Within DFT-PBEsol, the band of the Si-N stretch of NH2 bonded to Si (mixed with the rock of CH3 bonded to Si; one mode per cell) at the reacting site after the step N-H* + SiMe3Cl → N-SiMe3* + HCl on β-Si<sub>3</sub>N<sub>4</sub>(0001) with 6.0 NH<sub>2</sub>/nm² and 6.0 NH/nm² (1.5 nm² cell) (remark: not checked against measurements; the product may have lower forms) is found to have an IR intensity per cell with the field normal to the surface of 9.7 km/mol.

The band of the Si-O stretch of OH bonded to Hf and Si (mixed with the torsion of OH bonded to Si; 2 modes per cell) at the reacting site before the step Hf-O-H* + SiH3(NiPr2) → Hf-O-SiH3* + HNiPr2 (earlier: HfCl4 binds at O-H and loses Cl as HCl, then H2O replaces the grafted group's Cl with OH, releasing HCl (three times)) on α-cristobalite SiO<sub>2</sub>(101) surface with 4.9 single silanol groups per nm² (1.6 nm² cell) was studied in DFT-PBEsol (remark: not checked against measurements; rough, from few k-points), where its I<sub>IR</sub> per cell (in-plane, x + y) equals 270 km/mol.

The band of the O-H stretch of hydrogen-bonded OH bonded to two Hf (the higher in wavenumber of 2 such; one mode per cell) at the reacting site after the step O-H* + O-Hf(OH)3* → (O)2Hf(OH)2* + H2O (earlier: HfCl4 binds at O-H and loses Cl as HCl, then H2O replaces the grafted group's Cl with OH, releasing HCl (three times)) on HfO<sub>2</sub>(-111) (monoclinic, hydroxylated, terminal OH 2.3/nm², bridging OH 2.3/nm²) (1.3 nm² cell) was studied in rev-vdW-DF2 (remark: not checked against measurements; the product may have lower forms), where its IR intensity per cell with the field normal to the surface equals 14 km/mol.

Within r²SCAN+rVV10, the band of the antisymmetric Ga-N stretch of N bonded to three Ga and Mo (the 3rd highest in wavenumber of 3 such; one mode per cell) at the reacting site after the step MoO2Cl2 → MoO2Cl* + Cl* on bare GaN(10-10) (1.0 nm² cell) (remark: not checked against measurements; the product may have lower forms) is found to have an IR intensity per cell with the field normal to the surface of 14 km/mol.

Within rev-vdW-DF2, the band of the Si-H stretch of SiH bonded to three Ru (one mode per cell) at the reacting site before the step SiH3* → SiH2* + H* (earlier: SiH4 dissociates at its bond to H) on clean Ru(0001) surface (1.0 nm² cell) (remark: not checked against measurements; other bonds also changed, which the equation doesn't show) is found to have an IR intensity per cell with the field normal to the surface of 29 km/mol.

The band of the Si-H stretch of SiH2 bonded to N and O (the higher in wavenumber of 2 such; one mode per cell) at the reacting site before the step O-SiH2(NEt2)* + H2O → O-SiH2(OH)* + HNEt2 (earlier: SiH2(NEt2)2 binds at O-H and loses NEt2 as HNEt2) on amorphous InGaZnO4 with 6.9 OH per nm² (1.2 nm² cell) was studied in DFT-PBEsol (remark: not checked against measurements; one small patch, and a learned potential made the glass; rough, from few k-points), where its I<sub>IR</sub> per cell (in-plane, x + y) equals 120 km/mol.

Within DFT-PBEsol, the band of the twist of CH2 bonded to C and N (mixed with the rock of CH3 bonded to C; wag of CH2 bonded to C and N; 6 modes per cell) at the reacting site after the step Si-H* + Hf(NEt2)4 → Si-Hf(NEt2)3* + HNEt2 on H/Si(100)-(2×1) at 1 ML coverage (one H on each dimerized Si) (1.2 nm² cell) (remark: not checked against measurements; the product may have lower forms) is found to have an IR intensity per cell with the field normal to the surface of 19 km/mol.

Within DFT-PBEsol, the band of the bend of OH bonded to two Al (the 3rd highest in wavenumber of 3 such; one mode per cell) at the reacting site before the step O-H* + HfCl4 → O-HfCl3* + HCl on amorphous Al<sub>2</sub>O<sub>3</sub> with 7.2 OH/nm² (1.1 nm² cell) (remark: not checked against measurements; one small patch, and a learned potential made the glass; other bonds also changed, which the equation doesn't show; less sure, as it couples to atoms that were held; rough, from few k-points) is found to have an I<sub>IR</sub> per cell (in-plane, x + y) of 510 km/mol.

Within DFT-PBEsol, the band of the C-H stretch of CH3 bonded to Mo and Si (the lower in wavenumber of 2 such; 2 modes per cell) at the reacting site after the step SiMe3(NMe2) → SiMe3* + NMe2* on clean Mo(110) surface (1.1 nm² cell) (remark: not checked against measurements; the product may have lower forms) is found to have an IR intensity per cell with the field normal to the surface of 0.6 km/mol.

Within r²SCAN+rVV10, the band of the antisymmetric N-H stretch of hydrogen-bonded NH2 bonded to Al (2 modes per cell) at the reacting site after the step N-H* + N-Hf(NH2)3* → (N)2Hf(NH2)2* + NH3 (earlier: HfCl4 binds at N-H and loses Cl as HCl, then NH3 replaces the grafted group's Cl with NH2, releasing HCl (three times)) on AlN(10-10) with NH<sub>2</sub> and H coadsorbed one per site on all first-layer Al and N atoms respectively (0.9 nm² cell) (remark: not checked against measurements; the product may have lower forms) is found to have an IR intensity per cell with the field normal to the surface of 0.3 km/mol.

Within r²SCAN+rVV10, the band of the bend of CH bonded to two C, Ir and Ru (mixed with the C-C stretch of CH bonded to two C and Ru; wag of CH2 bonded to C and Ir; the highest in wavenumber of 3 such; one mode per cell) at the reacting site after the step Ru(EtCp)2 → C14H17Ru* + H* (Ru(EtCp)2 dissociates at a C-H bond of an ethyl's CH3) on bare Ir(111) (1.0 nm² cell) (remark: not checked against measurements; the product may have lower forms) is found to have an IR intensity per cell with the field normal to the surface of 1.1 km/mol.

Within r²SCAN+rVV10, the band of the umbrella of CH3 bonded to Si (one mode per cell) at the reacting site after the step SiH3CH3(g) → SiH2CH3* + H* (at the two atoms of one dimer (bare Si and bare Si)) on clean Si0.5Ge0.5(001)-2×1 (2.5 nm² cell) (remark: not checked against measurements; the product may have lower forms) is found to have an IR intensity per cell with the field normal to the surface of 0.6 km/mol.